Simulation summary

| Compound | Symmetry | System | Method | Electron work function [eV] |
|---|---|---|---|---|
| Ca3Pt2Cu | Pnma | (201) surface | r2SCAN | 3.08 |
| (11-20)-oriented Cu₄Al₃ surface | No. 148 | - | r2SCAN | 4.50 |
| (103)-oriented LaMn₂Ge₂ surface | No. 139 | - | r2SCAN | 3.64 |
| (-211)-oriented Zr₁₃Zn₂ surface | No. 2 | - | r2SCAN | 3.95 |